crystal; symmetry; case; method; result
LuCuSn; P63mc; -1.6% biaxial strain in the (10-10) plane; PET-OMAD-S (machine-learned potential); "elastic strain energy 4.777 meV/atom; mean in-plane normal stress in the tension-positive convention -2.384 GPa"
GeSiO4; Cmmm; +1% uniaxial strain along [010]; DFT-PBE; "elastic strain energy 1.016 meV/atom; σ (uniaxial, tension positive) 4.150 GPa"
In₂GaAlAs₄; Pm; under biaxial strain of -1.5% in the (100) plane; SevenNet-l3i5 (machine-learned potential); "elastic strain energy 3.910 meV/atom; mean in-plane normal stress in the tension-positive convention -1.595 GPa"
NaCl-type SnSe; -; under biaxial strain of +2% in the (001) plane; DFT-PBE; "elastic strain energy 8.481 meV/atom; mean in-plane normal stress in the tension-positive convention 2.326 GPa"
Ta₂WMoAl₁₂; Pmmm; strained +1.5% in shear between [001] and [010]; DFT-PBEsol; "elastic strain energy 1.143 meV/atom; shear stress 1.598 GPa"
Sn₃Si₃N₈; Pm; +2.4% biaxial strain parallel to (010), zero out-of-plane strain; PET-OMat-S (machine-learned potential); "elastic strain energy 17.11 meV/atom; mean in-plane normal stress in the tension-positive convention 8.137 GPa"
ZrSnHf2Si4O16; Immm; -2.4% biaxial strain in the (001) plane; PET-MAD-S 1.6 (machine-learned potential); "elastic strain energy 17.82 meV/atom; mean in-plane normal stress in the tension-positive convention -12.28 GPa"
SnO; -; sheet, +0.75% uniaxial strain in its plane, at right angles to a shortest lattice vector; PET-OMat-S (machine-learned potential); "elastic strain energy -0.017 meV/atom; uniaxial membrane stress (negative in compression) -0.015 N/m"